* hexagonal PuIr3B2 (space group P6/mmm), +2.4% biaxial strain in the (0001) plane, other dimensions held: MACE-MPA-0 (machine-learned potential) lowest zone-center optical phonon frequency (negative if imaginary) 65.02 1/cm